According to RPBE on r²SCAN geometries, Ru on Cu's site at the extrinsic stacking fault on (111) in Cu in Fm-3m (remark: not checked against measurements) has a segregation energy (on the site nearest the fault plane, negative if bound) of 0.032 eV and a segregation energy (on the lowest site near the fault, negative if bound) of 0.012 eV.
At the scalar-relativistic LDA level, a neutral Te atom interacting with a neutral Ta atom in vacuum (lowest-energy electronic solution found, vs. two non-interacting atoms) (remark: not checked against measurements; lacks spin-orbit coupling, which matters here) shows an interaction energy (1.8 Å apart) of 5.421 eV, an interaction energy (2 Å apart) of -1.665 eV and an interaction energy (2.2 Å apart) of -4.476 eV.